Simulation summary

crystal & space group & system & theory & result & experimental value \\
\hline
ScSbO$_3$ & P6$_3$mc & - & r2SCAN+D4 & D$_{calc}$ 4.46 g/cm^3; energy above the lowest-energy combination of other phases 142 meV per atom & - \\
Ti3Mo2Al3 & Pn-3m & - & DFT-PBE & D$_{calc}$ 5.46 g/cm^3; energy above the lowest-energy combination of other phases 172 meV per atom; atomization energy per atom 5.01 eV atom⁻¹; electronic density of states at the Fermi level N(E$_F$) 1.16 per eV per atom & - \\
Rb$_2$AgInBr$_6$ & P2$_1$/c & - & r2SCAN+rVV10 & D$_{calc}$ 4.60 g/cm^3; energy above the lowest-energy combination of other phases -1 meV per atom; atomization energy per atom 2.96 eV atom⁻¹ & - \\
NaAuF$_6$ & P4$_2$/mcm & no spin & DFT-PBE & D$_{calc}$ 4.62 g/cm^3; atomization energy per atom 2.84 eV atom⁻¹ & - \\
TiTaMoO$_6$ & P-31m & - & r2SCAN+U & D$_{calc}$ 6.99 g/cm^3 & - \\
half-Heusler LuPtBi & - & - & DFT-PBE & D$_{calc}$ 12.91 g/cm^3; energy above the lowest-energy combination of other phases -121 meV per atom; atomization energy per atom 5.04 eV atom⁻¹; electronic density of states at the Fermi level N(E$_F$) 0.06 per eV per atom & - \\
Tl3GaF6 & P21/c & - & r2SCAN+rVV10 & D$_{calc}$ 7.55 g/cm^3; energy above the lowest-energy combination of other phases -18 meV per atom; atomization energy per atom 3.92 eV atom⁻¹ & - \\
TiO$_2$ (titanium dioxide) & P-3m1 & - & DFT (r2SCAN) & D$_{calc}$ 3.64 g/cm^3; atomization energy per atom 6.61 eV atom⁻¹ & TiO2 (phase not stated): density = 4.25 g/cm³ (theoretical density), cohesive energy = 456 kcal/mol (total bonding energy per mole of formula units) \\
Th$_6$PdGe$_2$ & I4/mcm & - & DFT (r2SCAN) & D$_{calc}$ 11.08 g/cm^3; energy above the lowest-energy combination of other phases 50 meV per atom; atomization energy per atom 5.82 eV atom⁻¹; electronic density of states at the Fermi level N(E$_F$) 1.19 per eV per atom & - \\
NaMn$_4$AsS$_3$ & Pmm2 & - & DFT (r2SCAN) & D$_{calc}$ 3.04 g/cm^3; energy above the lowest-energy combination of other phases 63 meV per atom; atomization energy per atom 3.77 eV atom⁻¹ & - \\
CrIBr2 & P-1 & - & r2SCAN+rVV10 & D$_{calc}$ 4.80 g/cm^3; energy above the lowest-energy combination of other phases 6 meV per atom; atomization energy per atom 2.97 eV atom⁻¹ & - \\
Fe4B & P21/c & - & DFT (r2SCAN) & D$_{calc}$ 7.48 g/cm^3; energy above the lowest-energy combination of other phases 48 meV per atom; atomization energy per atom 5.07 eV atom⁻¹; electronic density of states at the Fermi level N(E$_F$) 0.49 per eV per atom & Fe4B (amorphous): density = 7.4 g/cm³ (298 K) \\
Sc3BeC4 & Immm & - & DFT (r2SCAN) & D$_{calc}$ 3.62 g/cm^3; atomization energy per atom 6.29 eV atom⁻¹; electronic density of states at the Fermi level N(E$_F$) 0.29 per eV per atom & - \\
Cs$_3$CoBr$_5$ & I4/mcm & - & r2SCAN+U+rVV10 & D$_{calc}$ 4.19 g/cm^3; energy above the lowest-energy combination of other phases -2 meV per atom & - \\
Lu(OH)Se·H$_2$O & Pmm2 & - & r2SCAN+rVV10 & D$_{calc}$ 6.13 g/cm^3; energy above the lowest-energy combination of other phases 36 meV per atom; atomization energy per atom 4.50 eV atom⁻¹ & - \\
Hf$_5$VTe$_2$ & I4/mcm & - & r2SCAN+rVV10 & D$_{calc}$ 11.98 g/cm^3; energy above the lowest-energy combination of other phases 26 meV per atom; atomization energy per atom 5.84 eV atom⁻¹; electronic density of states at the Fermi level N(E$_F$) 0.51 per eV per atom & - \\
PdCu$_2$Au$_2$ & I4/mmm & - & DFT (r2SCAN) & D$_{calc}$ 14.28 g/cm^3; atomization energy per atom 3.84 eV atom⁻¹; electronic density of states at the Fermi level N(E$_F$) 0.27 per eV per atom & - \\
NdRh₆PbB₂ & Fm3̄m & - & DFT (r2SCAN) & D$_{calc}$ 11.14 g/cm^3; energy above the lowest-energy combination of other phases 52 meV per atom; electronic density of states at the Fermi level N(E$_F$) 0.70 per eV per atom & - \\
ScRhGa$_2$ & Cmcm & - & DFT (r2SCAN) & D$_{calc}$ 7.23 g/cm^3; energy above the lowest-energy combination of other phases 25 meV per atom; atomization energy per atom 4.60 eV atom⁻¹; electronic density of states at the Fermi level N(E$_F$) 0.57 per eV per atom & - \\
Fe$_3$O$_4$ (iron(II,III) oxide) & Pm & - & r2SCAN+U & D$_{calc}$ 5.01 g/cm^3; energy above the lowest-energy combination of other phases 56 meV per atom & Fe3O4 (magnetite, Fd-3m): density = 5100 kg/m³ (293 K) \\
NaO2 & Pnnm & - & DFT (r2SCAN) & D$_{calc}$ 2.31 g/cm^3; energy above the lowest-energy combination of other phases -45 meV per atom; atomization energy per atom 3.11 eV atom⁻¹ & density = 2.25 g/cm³ (marcasite type (III), below -77 C) \\
SrCaSn & F-43m & - & DFT (r2SCAN) & D$_{calc}$ 3.47 g/cm^3; energy above the lowest-energy combination of other phases 74 meV per atom; atomization energy per atom 3.11 eV atom⁻¹ & - \\
TlNO$_2$ (thallium nitrite) & Cmc2$_1$ & - & DFT (r2SCAN) & D$_{calc}$ 5.89 g/cm^3; energy above the lowest-energy combination of other phases 142 meV per atom & TlNO2 (Pm-3m): density = 5.7 g/cm³ (298 K) \\
NaTl$_2$ & P6/mmm & - & DFT (r2SCAN) & D$_{calc}$ 8.43 g/cm^3; energy above the lowest-energy combination of other phases 23 meV per atom; atomization energy per atom 1.85 eV atom⁻¹; electronic density of states at the Fermi level N(E$_F$) 0.50 per eV per atom & - \\